Calculated properties

We ran HSE06 hybrid DFT on interstitial H near the SiO₂/GaN(1-100) interface (site in a-SiO₂ at 3.5 Å from interface no. 2, bound to 1 O in the +1 state and to 1 Si in the -1 state) (remark: one site in one model; a metastable level; this method missed its lab check; includes rebonding) and found that its mass-weighted atomic displacement on charge capture or emission, ΔQ (0/-1) is 8.6 amu^½ Å.
We ran HSE06 hybrid DFT on Hf-site Zn near the a-HfO₂/a-In₃GaZn₂O₈ interface (within a-HfO₂, 1.7 Å beyond interface 2, first shell of 6 O) (remark: one site in one model; a metastable level; involves a charge at which the stack's own anions bond to each other; this method missed its lab check; includes rebonding) and found that its mass-weighted atomic displacement on charge capture or emission, ΔQ (0/-1) is 19.4 amu^½ Å.
We ran HSE06 hybrid DFT on interstitial O near the interface of amorphous HfO2 on amorphous SiO2 (6.0 Å into the amorphous HfO2 from interface 1, bonded to 2 O at charge +2, bonded to 3 Hf at charge -2) (remark: one site in one model; this method missed its lab check; includes rebonding) and found that its mass-weighted atomic displacement on charge capture or emission, ΔQ (+2/+1) is 18.0 amu^½ Å.
We ran DD-r2SCAN on a substitutional S dopant (S_C) in cubic diamond (C) (spin state with total moment 0 μB for defect charge 0 and 1 μB for defect charge -1) and found that its mass-weighted structural difference ΔQ = (Σ m_i ΔR_i²)^½ between charge states 0 and -1 is 0.62 amu^½ Å and its largest single-atom relaxation between charge states 0 and -1 is 0.09 angstrom.
We ran HISS on a substitutional C dopant paired with F at an interstitial site (C_Si–Fᵢ) in diamond cubic Si (Fd-3m, cubic) (spin state with total moment 0 μB for defect charge +1 and 1 μB for defect charge 0) (remark: one charge is never the lowest (negative U)) and found that its mass-weighted structural difference ΔQ = (Σ m_i ΔR_i²)^½ between charge states +1 and 0 is 1.40 amu^½ Å and its largest single-atom relaxation between charge states +1 and 0 is 0.19 angstrom.
We ran HISS on Mg on Al's site next to a vacancy of Al in wurtzite AlN (P63mc) (net spin 2 μB at charge 0 and 3 μB at charge -1) (remark: the spin is unsure; may be a broken-symmetry spin state) and found that its mass-weighted structural difference ΔQ = (Σ m_i ΔR_i²)^½ between charge states 0 and -1 is 1.26 amu^½ Å and its largest single-atom relaxation between charge states 0 and -1 is 0.14 angstrom.
When V_O near the SiO₂/Al₀.₂₅Ga₀.₇₅N interface on the polar faces of Al₀.₂₅Ga₀.₇₅N (interface 2, Al₀.₂₅Ga₀.₇₅N (000-1) (N face)/amorphous SiO₂, d = 4.7 Å into the SiO₂, site bonded to 2 Si atoms) is calculated with HSE06 hybrid DFT (remark: one site in one model; a metastable level; its rebonding leaves an atom further out short of a bond; this method missed its lab check; includes rebonding), the mass-weighted atomic displacement on charge capture or emission, ΔQ (+1/0) is 12.3 amu^½ Å.
When Mo on Al's site in alpha-Al2O3 (R-3c) (net spin 2 μB at charge -1 and 1 μB at charge -2) is calculated with r2SCAN meta-GGA, the mass-weighted structural difference ΔQ = (Σ m_i ΔR_i²)^½ between charge states -1 and -2 is 1.55 amu^½ Å and the largest single-atom relaxation between charge states -1 and -2 is 0.14 angstrom.
When a Mg substitutional on Hf paired with H at an interstitial site (Mg_Hf–Hᵢ) in monoclinic HfO₂ (spin state with total moment 0 μB for defect charge +1 and 1 μB for defect charge 0) is calculated with r2SCAN meta-GGA (remark: one charge is never the lowest (negative U)), the mass-weighted structural difference ΔQ = (Σ m_i ΔR_i²)^½ between charge states +1 and 0 is 4.33 amu^½ Å and the largest single-atom relaxation between charge states +1 and 0 is 0.72 angstrom.
When a Bi substitutional on La (Bi_La) in A-type La₂O₃ (spin state with total moment 0 μB for defect charge +2 and 1 μB for defect charge +1) is calculated with HSE06 hybrid DFT (remark: one charge is never the lowest (negative U)), the mass-weighted structural difference ΔQ = (Σ m_i ΔR_i²)^½ between charge states +2 and +1 is 12.52 amu^½ Å and the largest single-atom relaxation between charge states +2 and +1 is 1.16 angstrom.
When an oxygen divacancy (V_O–V_O) in quartz (SiO₂) (P3₂21, trigonal) (spin magnetic moments of 1 and 0 μB in charge states +3 and +2, respectively, metastable in charge state +2) is calculated with HISS (remark: one charge is never the lowest (negative U); an unsure charge correction), the mass-weighted structural difference ΔQ = (Σ m_i ΔR_i²)^½ between charge states +3 and +2 is 10.73 amu^½ Å and the largest single-atom relaxation between charge states +3 and +2 is 1.67 angstrom.
When Mg on Si's site next to Si on N's site in beta-Si3N4 (P63/m) (on the N site with 3 Si neighbours at a mean 1.73 Å, net spin 1 μB at charge 0 and 0 μB at charge -1, in a metastable form at charge -1) is calculated with DD-r2SCAN, the mass-weighted structural difference ΔQ = (Σ m_i ΔR_i²)^½ between charge states 0 and -1 is 1.74 amu^½ Å and the largest single-atom relaxation between charge states 0 and -1 is 0.26 angstrom.
When an Y substitutional on Zr paired with a vacancy on the O sublattice (Y_Zr–V_O) in HfZrO₄ (Pc, monoclinic) (on the O sublattice with 1 Hf and 2 Zr neighbours, average bond length 2.11 Å, total magnetization 1 μB for q = 0 and 0 μB for q = -1, in a metastable structure at q = -1) is calculated with HISS (remark: the pair isn't bound at some charges), the mass-weighted structural difference ΔQ = (Σ m_i ΔR_i²)^½ between charge states 0 and -1 is 2.38 amu^½ Å and the largest single-atom relaxation between charge states 0 and -1 is 0.12 angstrom.
We ran HSE06 hybrid DFT on a Ti substitutional on B (Ti_B) in cubic BN (spin state with total moment 0 μB for defect charge +1 and 1 μB for defect charge 0) and found that its mass-weighted structural difference ΔQ = (Σ m_i ΔR_i²)^½ between charge states +1 and 0 is 0.50 amu^½ Å and its largest single-atom relaxation between charge states +1 and 0 is 0.05 angstrom.
We ran DD-r2SCAN on a Se substitutional on O (Se_O) in bixbyite In₂O₃ (spin state with total moment 1 μB for defect charge +1 and 0 μB for defect charge 0) (remark: one charge is never the lowest (negative U)) and found that its mass-weighted structural difference ΔQ = (Σ m_i ΔR_i²)^½ between charge states +1 and 0 is 4.64 amu^½ Å and its largest single-atom relaxation between charge states +1 and 0 is 0.35 angstrom.
When near-interface H interstitial in HfSiO₄/Si(001) (0.1 Å into the Si from interface 1, the upper (001) face of Si against HfSiO4, bonded to 1 O at charge +1, bonded to 1 Si at charge -1) is calculated with HSE06 hybrid DFT (remark: one site in one model; one charge is only metastable; includes a wider rearrangement of the stack; its rebonding leaves an atom further out short of a bond; not converged with the cell's size; this method missed its lab check; includes rebonding), the mass-weighted atomic displacement on charge capture or emission, ΔQ (+1/0) is 11.1 amu^½ Å.